{"formula": "SrNiSn2Ge", "sg": "I4mm", "case": "neutral antisite Ni on the Ge sublattice, 25-atom cell", "xc": "r2SCAN+rVV10", "near-Fermi-level density of states (DOS, window half-width ≈ 0.4 eV) [states/eV per atom]": 0.405}
{"formula": "Nb2RuIr9", "sg": "P4/mmm", "case": "neutral Ru-site vacancy, 48-atom cell", "xc": "SG4", "near-Fermi-level density of states (DOS, window half-width ≈ 0.4 eV) [states/eV per atom]": 0.709}
{"formula": "Ba2ZrMoO6", "sg": "I4/mmm", "xc": "GGA-PBEsol", "near-Fermi-level density of states (DOS, window half-width ≈ 0.4 eV) [states/eV per atom]": 0.378, "highest spin magnetic moment among all atomic sites [μ_B]": 0.000}
{"formula": "θ-TaN", "case": "F incorporated on the N sublattice, 1 in 18", "xc": "HSE", "near-Fermi-level density of states (DOS, window half-width ≈ 0.4 eV) [states/eV per atom]": 0.097}
{"formula": "ScZrTiAl", "sg": "P4/nmm", "case": "neutral antisite Zr on the Al sublattice, 32-atom cell", "xc": "GGA-PBEsol", "near-Fermi-level density of states (DOS, window half-width ≈ 0.4 eV) [states/eV per atom]": 1.103}
{"formula": "MgCo2BiO6", "sg": "R3", "case": "neutral Co-site vacancy (site 1 of 2), 40-atom cell", "xc": "r²SCAN", "near-Fermi-level density of states (DOS, window half-width ≈ 0.4 eV) [states/eV per atom]": 0.174}
{"formula": "Hf2C", "sg": "Fd-3m", "xc": "MS-PBEl", "near-Fermi-level density of states (DOS, window half-width ≈ 0.4 eV) [states/eV per atom]": 0.373}
{"formula": "HfIn7Bi8", "sg": "C2", "case": "close pair", "xc": "HSE12", "near-Fermi-level density of states (DOS, window half-width ≈ 0.4 eV) [states/eV per atom]": 0.395}
{"formula": "Ba2Mg4Sn3Sb", "sg": "P-4m2", "case": "neutral Ar at an interstitial site, 30-atom cell", "xc": "BEEF-vdW", "remark": "doubtful", "near-Fermi-level density of states (DOS, window half-width ≈ 0.4 eV) [states/eV per atom]": 0.257}
{"formula": "WMoRu5Ag", "sg": "Amm2", "xc": "BEEF-vdW", "near-Fermi-level density of states (DOS, window half-width ≈ 0.4 eV) [states/eV per atom]": 0.801}
{"formula": "PtCu6Zn", "sg": "P-6m2", "case": "Ag incorporated on the Cu sublattice (site 1 of 2), 1 in 18", "xc": "r²SCAN", "near-Fermi-level density of states (DOS, window half-width ≈ 0.4 eV) [states/eV per atom]": 0.329}
{"formula": "MnFeCo3PtNi2", "sg": "P2/m", "xc": "r²SCAN", "near-Fermi-level density of states (DOS, window half-width ≈ 0.4 eV) [states/eV per atom]": 0.684, "spin polarization ratio near the Fermi energy [%]": -55.13, "Voigt–Reuss–Hill shear modulus [GPa]": 76.96, "Young's modulus (Voigt–Reuss–Hill average) [GPa]": 204.0, "highest spin magnetic moment among all atomic sites [μ_B]": 3.667, "mixing energy relative to Fe2Co3PtNi2 and Mn2Co3PtNi2 in the Cmmm structure [meV per atom]": -6.213}
{"formula": "Hf3GaN2", "sg": "P63/mmc", "case": "Si incorporated on the Ga sublattice, 25% Si", "xc": "GGA-PBEsol", "near-Fermi-level density of states (DOS, window half-width ≈ 0.4 eV) [states/eV per atom]": 0.337}
{"formula": "Hf2Zr2Ni3As8", "sg": "P-4m2", "xc": "r²SCAN", "near-Fermi-level density of states (DOS, window half-width ≈ 0.4 eV) [states/eV per atom]": 0.404}
{"formula": "Sn2TiTe3Se3", "sg": "P1", "xc": "mBEEF", "near-Fermi-level density of states (DOS, window half-width ≈ 0.4 eV) [states/eV per atom]": 0.506}
{"formula": "MoAl12", "sg": "Im-3", "case": "neutral Al-on-Mo antisite, 52-atom cell", "xc": "GGA-PBEsol", "near-Fermi-level density of states (DOS, window half-width ≈ 0.4 eV) [states/eV per atom]": 0.316}
{"formula": "Zr5AgSn3", "sg": "P63/mcm", "xc": "r2SCAN+SOC", "near-Fermi-level density of states (DOS, window half-width ≈ 0.4 eV) [states/eV per atom]": 0.681}
{"formula": "La2Ni3AlGe4", "sg": "P-4m2", "xc": "HSE", "near-Fermi-level density of states (DOS, window half-width ≈ 0.4 eV) [states/eV per atom]": 0.304}
{"formula": "CaC6", "sg": "P63/mmc", "case": "B incorporated on the C sublattice, 2.08% B", "xc": "LDA", "near-Fermi-level density of states (DOS, window half-width ≈ 0.4 eV) [states/eV per atom]": 0.200}
{"formula": "Hf2NbSe3Te3", "sg": "P1", "xc": "r²SCAN", "near-Fermi-level density of states (DOS, window half-width ≈ 0.4 eV) [states/eV per atom]": 0.415}
{"formula": "Be2Nb3", "sg": "P4/mbm", "xc": "r²SCAN", "near-Fermi-level density of states (DOS, window half-width ≈ 0.4 eV) [states/eV per atom]": 0.898}
{"formula": "RbCuF3", "sg": "P4/mbm", "case": "neutral F vacancy (6-fold site), 30-atom cell", "xc": "GGA-PBEsol", "remark": "doubtful: it relaxed to a cell whose proportions differ from the given one's by over 8%", "near-Fermi-level density of states (DOS, window half-width ≈ 0.4 eV) [states/eV per atom]": 0.317}
{"formula": "Sc8Pd4AgHgIn2", "sg": "P2/m", "xc": "r²SCAN", "near-Fermi-level density of states (DOS, window half-width ≈ 0.4 eV) [states/eV per atom]": 0.707, "mixing energy relative to Sc4Pd2AgIn and Sc4Pd2HgIn in the R-3m structure [meV per atom]": 0.370}
{"formula": "Hf4NbCN4", "sg": "R3m", "case": "neutral Hf-site vacancy (site 2 of 4), 30-atom cell", "xc": "r²SCAN", "near-Fermi-level density of states (DOS, window half-width ≈ 0.4 eV) [states/eV per atom]": 0.188}
{"formula": "Sc4Ru2NiGa", "sg": "R-3m", "xc": "SOGGA11", "near-Fermi-level density of states (DOS, window half-width ≈ 0.4 eV) [states/eV per atom]": 0.543}
{"formula": "HfZr2TaSe8", "sg": "P2/m", "case": "neutral Zr-site vacancy (site 2 of 2), 24-atom cell", "xc": "optB88-vdW", "remark": "doubtful: the cell, or its vacuum, may be too small for this result", "near-Fermi-level density of states (DOS, window half-width ≈ 0.4 eV) [states/eV per atom]": 0.386}
{"formula": "Pt3Si", "sg": "Pnma", "xc": "AM05", "near-Fermi-level density of states (DOS, window half-width ≈ 0.4 eV) [states/eV per atom]": 0.330}
{"formula": "NbIr", "sg": "P4/mmm", "case": "Ni incorporated on the Ir sublattice, 1 in 16", "xc": "GGA-PBEsol", "near-Fermi-level density of states (DOS, window half-width ≈ 0.4 eV) [states/eV per atom]": 0.826}
{"formula": "Y3NiCu2Al3", "sg": "P31m", "case": "neutral Al-site vacancy, 27-atom cell", "xc": "r²SCAN", "near-Fermi-level density of states (DOS, window half-width ≈ 0.4 eV) [states/eV per atom]": 0.677}
{"formula": "TlCoF6", "sg": "R-3", "case": "Ir incorporated on the Co sublattice, 1 in 4", "xc": "HSE", "near-Fermi-level density of states (DOS, window half-width ≈ 0.4 eV) [states/eV per atom]": 0.142, "spin polarization ratio near the Fermi energy [%]": -100, "net μ_spin per cell [μ_B]": 12, "highest spin magnetic moment among all atomic sites [μ_B]": 3.218}
{"formula": "CoPd3Zn4", "sg": "P4/mmm", "xc": "GGA-PBEsol", "near-Fermi-level density of states (DOS, window half-width ≈ 0.4 eV) [states/eV per atom]": 0.445}
{"formula": "Fe5GaAl2", "sg": "I4/mmm", "case": "neutral Fe vacancy (next to 4 Al, 2 Fe and 2 Ga), 32-atom cell", "xc": "HSE", "near-Fermi-level density of states (DOS, window half-width ≈ 0.4 eV) [states/eV per atom]": 0.276, "spin polarization ratio near the Fermi energy [%]": -17.33, "net μ_spin per cell [μ_B]": 46.05, "highest spin magnetic moment among all atomic sites [μ_B]": 2.940}